non-crystalline InGaZnO₄ formed by cooling at 3 kelvin per picosecond, O atom (neighbours Ga at 1.84 Å (which has 4 O), Zn at 2.02 Å (4 O), In at 2.18 Å (5 O), Zn at 2.20 Å (5 O)), no defects, quench #5, broadening = 1 eV, energy calibrated to expt. ZnO peak / r2SCAN with a full core hole (remark: not checked against measurements; a learned potential made the glass) / O K-edge absorption intensity at the top of peak 1 of 2 (as a cross section) 1.13 Mb / σ_abs at O K-edge peak 2 of 2 0.71 Mb
amorphous In-Ga oxide (In:Ga = 2:1), O atom (neighbours Ga at 2.03 Å (which has 6 O), Ga at 2.03 Å (5 O), In at 2.21 Å (6 O), In at 2.21 Å (6 O)), defect-free, quenched sample 2, 1 eV broadening, energy scale calibrated to ZnO's measured peak / r2SCAN with half a core hole (remark: not checked against measurements; a learned potential made the glass) / O K-edge absorption intensity at the top of peak 1 of 3 (as a cross section) 1.14 Mb / σ_abs at O K-edge peak 2 of 3 1.06 Mb / photoabsorption cross-section σ at the 3rd of 3 O K-edge peaks 1.10 Mb
amorphous In-Ga-Zn-O (In:Ga:Zn = 1:2:1), O atom (of a hydroxyl; neighbours Ga at 1.88 Å (which has 4 O), In at 2.11 Å (4 O); H at 1.005 Å; 1.0 Å from the defect) at interstitial H (charge +1; as a hydroxyl; nearest metals Ga at 2.4 Å, Ga at 2.5 Å, In at 2.6 Å, Ga at 2.7 Å and In at 3.0 Å), broadening of 1 eV, energy axis shifted so the ZnO peak matches experiment / r2SCAN with half a core hole (remark: not checked against measurements; a learned potential made the glass) / O K-edge absorption intensity at the top of peak 1 of 2 (as a cross section) 0.92 Mb / σ_abs at O K-edge peak 2 of 2 1.44 Mb